Crystal  Symmetry  System  Theory  Remark  Result
amorphous SiO2 with an orthorhombic Hf0.5Zr0.5O2(100) overlayer  -  O atom (bonded to 1 H at 0.96 Å, 1 Si at 1.80 Å and 1 Zr at 2.25 Å; bonded to the added H; 0.8 Å into the amorphous SiO2 from the interface) at interstitial H (charge +1; 1.0 Å into the amorphous SiO2 from the interface) in a stack  HSE06 ΔSCF  atoms' shifts narrowly missed their lab check; one small model of the interface; the alloy is an ordered stand-in; includes this model's interface dipole  core-level O 1s binding-energy shift (relative to the mean line inside the orthorhombic Hf0.5Zr0.5O2 without the defect) 1.76 eV
non-crystalline Al2O3 layer over a non-crystalline SiO2 underlayer  -  O atom (bonded to 1 H at 0.99 Å and 2 Al at 1.82 to 1.83 Å; bonded to the added H; 4.6 Å into the amorphous Al2O3 from the interface) at an O vacancy with added 2 H (charge +2; 3.0 Å into the amorphous Al2O3 from the interface) in a stack  r2SCAN ΔSCF on HSE06 geometries  atoms' shifts narrowly missed their lab check; one small model of the interface  core-level O 1s binding-energy shift (relative to the mean line inside the amorphous Al2O3 without the defect) 3.41 eV
amorphous oxide with a metal composition of In:Ga:Zn = 5:1:6  -  O atom (neighbours In at 2.09 Å (which has 6 O), In at 2.12 Å (3 O), In at 2.17 Å (6 O); 3.52 Å from the defect) at an O vacancy with one H 2.7 Å away (charge -1; as H on metal; the missing O was bonded to 2 In and 2 Zn; the metals nearest to the vacant site are In at 1.7 Å, Zn at 1.9 Å, In at 2.0 Å, Zn at 2.7 Å and Ga at 3.6 Å)  r2SCAN ΔSCF  not checked against measurements; a learned potential made the glass; it may ionize in a larger cell; metals trap two of the electrons, and in HSE06 such forms are almost never as stable as charge +1; without the cell's charged background, about 0.2 eV higher per unit of positive charge  core-level O 1s binding-energy shift (relative to its element's mean in the defect-free film) -1.13 eV
amorphous In-Zn-O with In:Zn = 1:3  -  O atom (neighbours Zn at 1.85 Å (which has 3 O), Zn at 1.89 Å (4 O), Zn at 1.89 Å (4 O); 3.74 Å from the defect) at an O vacancy (charge 0; the missing O was bonded to 1 In and 3 Zn; nearest metals Zn at 1.8 Å, Zn at 1.9 Å, In at 2.2 Å, Zn at 2.8 Å and Zn at 3.4 Å)  r2SCAN ΔSCF  not checked against measurements; a learned potential made the glass  core-level O 1s binding-energy shift (relative to its element's mean in the defect-free film) 0.01 eV
SiO2(101) (α-cristobalite, 4.9 Si–CH3 nm⁻²)  -  O atom (in O4Ru; bonded to Ru; one of 2 alike) of reacted RuO4 (turned into CH3O4Ru (with CH3 from the slab, on Si)), adsorbed at a surface density of 0.61 × 10¹⁴ per cm²  HSE06 ΔSCF on r2SCAN+rVV10 geometries  not checked against measurements; other products may be lower; less sure, as electrons probably drifted into a level that the hole pulls down  core-level O 1s binding-energy shift (relative to O bonded to Ru in gaseous RuO4) -2.33 eV
amorphous Ga-Zn-O with Ga:Zn = 5:1  -  O atom (neighbours Ga at 1.87 Å (which has 4 O), Ga at 1.90 Å (5 O), Ga at 1.92 Å (4 O); 2.57 Å from the defect) at interstitial H (charge -1; as H on metal; nearest metals Ga at 1.7 Å, Zn at 1.7 Å, Ga at 3.0 Å, Ga at 3.1 Å and Ga at 3.2 Å)  LAK ΔSCF on r2SCAN geometries  not checked against measurements; a learned potential made the glass; usually not the lowest form at this charge; includes a lasting rearrangement of the glass; without the cell's charged background, about 0.2 eV higher per unit of positive charge  core-level O 1s binding-energy shift (relative to its element's mean in the defect-free film) -0.06 eV
amorphous oxide with a metal composition of In:Ga:Zn = 3:2:1  -  O atom (neighbours In at 2.01 Å (which has 5 O), In at 2.11 Å (5 O), In at 2.19 Å (5 O); 2.63 Å from the defect) at an O vacancy (charge +2; the missing O was bonded to 3 In and 1 Ga; nearest metals In at 2.3 Å, In at 2.4 Å, Ga at 2.4 Å, In at 2.5 Å and Ga at 3.7 Å)  LAK ΔSCF on r2SCAN geometries  not checked against measurements; a learned potential made the glass; without the cell's charged background, about 0.2 eV higher per unit of positive charge  core-level O 1s binding-energy shift (relative to its element's mean in the defect-free film) 0.28 eV
amorphous oxide with a metal composition of In:Ga:Zn = 2:3:1  -  O atom (neighbours Zn at 1.95 Å (which has 5 O), In at 2.10 Å (6 O), In at 2.22 Å (5 O), In at 2.35 Å (6 O); 2.48 Å from the defect) at interstitial H (charge -1; as H on metal; nearest metals In at 1.9 Å, In at 2.0 Å, Ga at 3.0 Å, Ga at 3.2 Å and In at 3.4 Å)  r2SCAN ΔSCF  not checked against measurements; a learned potential made the glass; the structure isn't a minimum in HSE06; usually not the lowest form at this charge; without the cell's charged background, about 0.2 eV higher per unit of positive charge  core-level O 1s binding-energy shift (relative to its element's mean in the defect-free film) -0.51 eV
amorphous In-Ga-Zn oxide (In:Ga:Zn = 2:1:3)  -  O atom (neighbours Ga at 1.90 Å (which has 4 O), Zn at 2.00 Å (4 O), Zn at 2.08 Å (4 O), In at 2.45 Å (6 O), Zn at 2.50 Å (5 O)), defect-free, quenched sample 4  r2SCAN ΔSCF  not checked against measurements; a learned potential made the glass  core-level O 1s binding-energy shift (relative to its element's mean in the defect-free film) 0.47 eV
ZrSiO4  I41/amd  N on O's site next to P on Si's site, charge 0, atom: O with 1 P at 1.57 Å and 2 Zr at 2.21 to 2.31 Å, 1.6 Å from the defect  PBEsol ΔSCF on r2SCAN geometries  such values missed their lab check  core-level O 1s binding-energy shift (relative to the perfect crystal) 0.60 eV
amorphous Ga-Zn-O with Ga:Zn = 1:2  -  O atom (neighbours Zn at 1.82 Å (which has 3 O), Ga at 1.87 Å (4 O), Zn at 1.97 Å (4 O); 3.85 Å from the defect) at an O vacancy with one H 2.1 Å away (charge +1; as H on metal; the missing O was bonded to 3 Ga; the metals nearest to the vacant site are Ga at 1.9 Å, Ga at 2.2 Å, Ga at 2.4 Å, Zn at 2.6 Å and Zn at 2.7 Å)  r2SCAN ΔSCF  not checked against measurements; a learned potential made the glass; without the cell's charged background, about 0.2 eV higher per unit of positive charge  core-level O 1s binding-energy shift (relative to its element's mean in the defect-free film) 0.37 eV
amorphous In-Zn-O with In:Zn = 1:5  -  O atom (neighbours Zn at 1.92 Å (which has 3 O), Zn at 1.94 Å (4 O), In at 2.13 Å (6 O); 3.17 Å from the defect) at interstitial H (charge -1; as H on metal; nearest metals Zn at 1.7 Å, Zn at 1.7 Å, Zn at 1.7 Å, Zn at 3.3 Å and Zn at 3.4 Å)  HSE06 ΔSCF on r2SCAN geometries  not checked against measurements; a learned potential made the glass; usually not the lowest form at this charge; without the cell's charged background, about 0.2 eV higher per unit of positive charge  core-level O 1s binding-energy shift (relative to its element's mean in the defect-free film) -0.67 eV
amorphous In-Ga-O with In:Ga = 1:5  -  O atom (neighbours Ga at 1.86 Å (which has 4 O), Ga at 1.93 Å (5 O), In at 2.06 Å (5 O); 3.76 Å from the defect) at an O vacancy (charge 0; the missing O was bonded to 3 Ga; nearest metals Ga at 1.5 Å, Ga at 1.6 Å, Ga at 2.3 Å, In at 3.5 Å and Ga at 3.7 Å)  LAK ΔSCF on r2SCAN geometries  not checked against measurements; a learned potential made the glass  core-level O 1s binding-energy shift (relative to its element's mean in the defect-free film) -0.27 eV
bare Si0.5Ge0.5(100) in the p(2×2) buckled-dimer reconstruction  -  O atom (in O3Ru; bonded to Ru, and to Si and Ge of the surface; one of 2 alike) of reacted RuO4 (split into ORu (on Ge and Si), 2 × O (on Ge and Si) and O (on Si)), adsorbed at a surface density of 0.82 × 10¹⁴ per cm²  HSE06 ΔSCF on r2SCAN+rVV10 geometries  not checked against measurements; one random arrangement of the alloy; other products may be lower  core-level O 1s binding-energy shift (relative to O bonded to Ru in gaseous RuO4) -4.15 eV
4H-carborundum  #186  Ti–O complex (Ti(Si)–O(C)), 4H polytype, charge 0, on the C site with 4 Si at 1.88 to 1.90 Å and the Si site with 4 C at 1.88 to 1.89 Å, atom: O with 2 Si at 1.69 Å and 1 Ti at 2.10 Å, part of the defect  HSE06 ΔSCF on r2SCAN geometries  such values missed their lab check; the ground state's spin is unsure  core-level O 1s binding-energy shift (relative to O on C's site at charge +2) -2.21 eV
amorphous In-Ga-Zn oxide (In:Ga:Zn = 4:1:1)  -  O atom (of those within 4 Å) whose 1s level changes most at an O vacancy (charge 0)  HSE06 ΔSCF on r2SCAN geometries  not checked against measurements; a learned potential made the glass; some sites may ionize in a larger cell; some sites aren't minima in HSE06; some sites include a lasting rearrangement of the glass  core-level O 1s binding-energy shift (relative to its element's mean in the defect-free film, mean over 25 sites) 0.08 eV; core-level O 1s binding-energy shift (relative to its element's mean in the defect-free film, lowest of 25 sites) -0.84 eV; core-level O 1s binding-energy shift (relative to its element's mean in the defect-free film, highest of 25 sites) 1.28 eV; scatter (1σ) of the core-level O 1s binding-energy shift (over 25 sites) 0.51 eV; core-level O 1s binding-energy shift (relative to its element's mean in the defect-free film, mean over the 4 sites where it's bonded to 2 In and 1 Ga) 0.25 eV; core-level O 1s binding-energy shift (relative to its element's mean in the defect-free film, mean over the 3 sites where it's bonded to 2 In and 1 Zn) -0.49 eV
(001)Si/SiO2 structure (model no. 3)  -  O atom (bonded to 2 Si at 1.64 to 1.65 Å with an angle of 142°; 2.3 Å from the defect's centre; 0.1 Å into the Si from the interface) at a regular Si-Si bond with added O (charge 0; 1.5 Å into the Si from the interface) in a stack  PBEsol ΔSCF on HSE06 geometries  atoms' shifts narrowly missed their lab check; one small model of the interface; includes this model's interface dipole  core-level O 1s binding-energy shift (relative to the mean line inside the amorphous SiO2 without the defect) -1.01 eV; initial-state part of the O 1s shift (relative to the mean line inside the amorphous SiO2 without the defect) 0.22 eV; final-state (screening) part of the O 1s shift (relative to the mean line inside the amorphous SiO2 without the defect) -1.23 eV
amorphous In-Ga oxide (In:Ga = 2:1)  -  O atom (neighbours Ga at 1.97 Å (which has 4 O), In at 2.17 Å (5 O), In at 2.22 Å (6 O), In at 2.24 Å (5 O); 2.65 Å from the defect) at an O vacancy (charge 0; the missing O was bonded to 4 In; nearest metals In at 1.8 Å, In at 1.9 Å, In at 2.4 Å, In at 2.5 Å and Ga at 3.5 Å)  LAK ΔSCF on r2SCAN geometries  not checked against measurements; a learned potential made the glass  core-level O 1s binding-energy shift (relative to its element's mean in the defect-free film) 0.69 eV
HfZrO4 (hafnium zirconate)  #7  W–Si complex (W(Hf)–Si(Hf)), polar orthorhombic phase, Hf and Zr in alternate (001) planes, charge +2, atom: O with 1 W at 1.85 Å, 2 Zr at 2.10 to 2.20 Å and 1 O at 2.39 Å, 1.9 Å from the defect  PBEsol ΔSCF on r2SCAN geometries  such values missed their lab check  core-level O 1s binding-energy shift (relative to the same site in the perfect crystal) 0.55 eV; core-level O 1s binding-energy shift (relative to the mean over O's sites in the perfect crystal) 0.78 eV
hydroxylated m-ZrO2(-111) at a bridging OH coverage of 4.5 nm⁻²  -  O atom (bonded to H and C, and to Zr of the surface; donating an H bond to O) of intact adsorbed BuOH, adsorbed at a surface density of 0.75 × 10¹⁴ per cm²  HSE06 ΔSCF on r2SCAN+rVV10 geometries  not checked against measurements; a bond of the surface opens  core-level O 1s binding-energy shift (relative to O bonded to H and C in gaseous BuOH) -1.51 eV
amorphous Ga-Zn oxide (Ga:Zn = 2:1)  -  O atom (of a hydroxyl; neighbours Ga at 1.86 Å (which has 3 O), Zn at 2.05 Å (4 O); H at 1.005 Å; 1.01 Å from the defect) at an O vacancy holding two H (charge +2; as one H on metal and a hydroxyl; the missing O was bonded to 2 Ga and 2 Zn; nearest metals Ga at 1.7 Å, Ga at 2.3 Å, Zn at 2.4 Å, Zn at 2.5 Å and Ga at 3.5 Å)  r2SCAN ΔSCF  a learned potential made the glass; without the cell's charged background, about 0.2 eV higher per unit of positive charge  core-level O 1s binding-energy shift (relative to its element's mean in the defect-free film) 0.66 eV
amorphous In-Ga-Zn oxide (In:Ga:Zn = 3:1:1)  -  O atom (of a hydroxyl; neighbours Zn at 1.98 Å (which has 4 O), In at 2.10 Å (5 O); H at 0.973 Å; 0.97 Å from the defect) at interstitial H (charge +1; as a hydroxyl; nearest metals Zn at 2.4 Å, In at 2.6 Å, In at 2.7 Å, In at 2.8 Å and In at 3.4 Å)  HSE06 ΔSCF on r2SCAN geometries  a learned potential made the glass; without the cell's charged background, about 0.2 eV higher per unit of positive charge  core-level O 1s binding-energy shift (relative to its element's mean in the defect-free film) 1.58 eV
amorphous Ga-Zn-O with Ga:Zn = 1:5  -  O atom (neighbours Zn at 1.92 Å (which has 3 O), Zn at 1.99 Å (4 O), Zn at 2.00 Å (4 O), Zn at 2.06 Å (3 O); 2.91 Å from the defect) at an O vacancy holding two H (charge 0; as two H on metals; the missing O was bonded to 2 Ga and 1 Zn; nearest metals Ga at 1.8 Å, Zn at 2.0 Å, Ga at 2.8 Å, Zn at 3.2 Å and Zn at 3.3 Å)  r2SCAN ΔSCF  not checked against measurements; a learned potential made the glass; includes a lasting rearrangement of the glass  core-level O 1s binding-energy shift (relative to its element's mean in the defect-free film) 0.62 eV
amorphous In-Zn-O with In:Zn = 1:2  -  O atom (neighbours Zn at 1.94 Å (which has 4 O), Zn at 1.96 Å (3 O), In at 2.26 Å (5 O), In at 2.32 Å (6 O); 2.61 Å from the defect) at an O vacancy holding one H (charge +1; as H on metal; the missing O was bonded to 4 Zn; nearest metals Zn at 1.9 Å, Zn at 1.9 Å, Zn at 2.0 Å, Zn at 2.5 Å and Zn at 3.5 Å)  r2SCAN ΔSCF  not checked against measurements; a learned potential made the glass; without the cell's charged background, about 0.2 eV higher per unit of positive charge  core-level O 1s binding-energy shift (relative to its element's mean in the defect-free film) 0.18 eV